crystal	space group	case	functional	remark	E − E(R3m) [meV/atom]
4H-SiC	P63mc, #186	P63mc starting geometry	DFT-PBEsol	doubtful: it includes the strain energy of another functional's geometry	-0.35